First-principles data

DFT-PBEsol run on Cd5HgS3Se3 (Cm), under biaxial strain of +3% in the (001) plane finished: a-axis length = 16.06 angstrom, lattice constant b = 4.353 angstrom, c-axis lattice parameter = 9.691 angstrom, theoretical density = 5.589 g/cc, mean nearest-neighbour distance = 2.575 angstrom, min. Se–1NN distance = 2.629 angstrom
DFT-PBEsol run on ordered AlP0.5As0.5 (P3m1), -1% uniaxial strain parallel to [0001] finished: a-axis length = 3.942 angstrom, c-axis lattice parameter = 6.395 angstrom, theoretical density = 3.084 g/cc, mean nearest-neighbour distance = 2.388 angstrom, min. Al–1NN distance = 2.366 angstrom, first-shell Al bond distance (max.) = 2.451 angstrom
SevenNet-l3i5+D3(BJ) (machine-learned potential) run on InGaO3 (R32), R3 order with 75% unlike pairs finished: energy per atom referenced to the R-3 atomic arrangement = 19.08 meV/atom
DFT (LDA) run on Ca2SnSb (Amm2) finished: volume per atom = 27.9 Å³ per atom
HSE06@PBE run on SrHfO3 (P4/mbm) finished: theoretical band gap = 5.52 eV; vs experimental value: SrHfO3 (cubic perovskite, Pm-3m): band gap = 6.1 eV
DFT-PBEsol run on Ga2GeSiO7 (Cm) finished: electron effective mass = 0.32 m_0
rev-vdW-DF2 run on GeSb2Se4 (R-3m) finished: theoretical density = 6.114 g/cc, mean nearest-neighbour distance = 2.793 angstrom, a-axis length = 3.977 angstrom, c-axis lattice parameter = 37.59 angstrom, minimum distance from Ge to any other atom = 2.745 angstrom
SevenNet-0 (machine-learned potential) run on LuScPCl (R3m) finished: volume per atom = 19.8 Å³ per atom
PBEsol+D3(BJ) run on ordered Mg0.5Zn0.5O (P3m1) (remark: doubtful: it includes the strain energy of another functional's geometry) finished: enthalpy of formation = -2.10 eV atom⁻¹
DFT-r2SCAN run on Y2ScInN4 (P2/m) finished: theoretical band gap = 1.21 eV
DFT-PBE run on Li4Pd3AuPb4 (C222) finished: mean density of states in a window of roughly ±0.4 eV centred on EF = 0.322 states/eV per atom
WC run on TiW (Cmmm), -3% biaxial strain in the (001) plane, other dimensions held finished: mean density of states in a window of roughly ±0.2 eV centred on EF = 1.323 states/eV per atom, average electron speed at the Fermi level = 4.313 10⁵ m/s
DFT (LDA) run on AuAg3 (Cmmm), -1.5% uniaxial strain parallel to [001] (remark: doubtful) finished: average electron speed at the Fermi level = 11.71 10⁵ m/s
DFT-HSE06 run on TaVO5 (P21/m), at the lattice parameters of TaNbO5 finished: theoretical band gap = 2.24 eV
DFT-PBEsol run on LiAlCo4Se8 (F-43m) finished: theoretical density = 5.881 g/cc, mean nearest-neighbour distance = 2.365 angstrom, a-axis length = 10.06 angstrom, mean Al-site bond distance (CN = 4) = 2.430 angstrom
CHGNet 0.3.0 (machine-learned potential) run on Ti5Si3C (P63/mcm), under biaxial strain of +1% in the (0001) plane finished: energy difference ΔE with respect to the unstrained lattice = 2.052 meV/atom, avg. in-plane stress (+ = tension) = 2.329 GPa
DFT-PBE run on Ta2TiC3 (P-3m1), under biaxial strain of -0.75% in the (11-20) plane (remark: doubtful: the average over energy may be far from the value at the Fermi level itself, and can even change the other way) finished: mean density of states in a window of roughly ±0.2 eV centred on EF = 0.322 states/eV per atom
DFT-PBEsol run on ZrSnGe4Si2O16 (Cm), -0.8% uniaxial strain parallel to [001] finished: hole effective mass (harmonic mean over directions) = 1.449 m_0, energy difference ΔE with respect to the unstrained lattice = 0.650 meV/atom, tension-positive uniaxial stress = -2.145 GPa
AM05 run on RbZn2BO3Cl2 (R32) finished: enthalpy of formation = -1.87 eV atom⁻¹
DFT-PBE run on NbHf2MoC4 (Cmm2) finished: theoretical density = 10.22 g/cc, mean nearest-neighbour distance = 2.236 angstrom, a-axis length = 5.759 angstrom, lattice constant b = 6.214 angstrom, c-axis lattice parameter = 5.391 angstrom, mean Hf-site bond distance (CN = 6) = 2.361 angstrom
SevenNet-l3i5 (machine-learned potential) run on LaScS3 (P3m1) (remark: doubtful: it relaxed to a cell whose proportions differ from the given one's by over 8%; without LO-TO splitting) finished: highest Γ-point phonon frequency = 300 cm⁻¹
DFT-PBE run on SnPbZr2O6 (Pmm2) finished: enthalpy of formation = -2.47 eV atom⁻¹
SCAN run on Ti2SiGe (Pmma) finished: theoretical band gap = 0.00 eV
vdW-DF-cx run on Be3HgS2Te2 (R3m) finished: electron effective mass = 0.21 m_0